Computed values

When RuPd2NiGe2 (P-4m2) (+1.5% axial strain in the [001] direction) is calculated with PET-OMat-S (machine-learned potential), the lowest optical-branch frequency at the BZ center (negative for an imaginary mode) is 71.36 cm-1.

When BaMn2PAs (I4mm) is calculated with r2SCAN, the DOS within ~0.2 eV of EF is 0.604 states/eV per atom, the near-EF spin polarization is -18.58 % and the maximum atom-resolved spin moment is 2.424 μB.

We ran rev-vdW-DF2 on Sn2PtS6 (P-3m1) (lattice fixed to that of Sn2PtSe6) (remark: without LO-TO splitting) and found that its highest Γ-point phonon frequency is 306 cm-1.

When AgCuSc2Se4 (I-42m) is calculated with evGW0@r2SCAN, the calculated min. direct gap is 2.543 eV.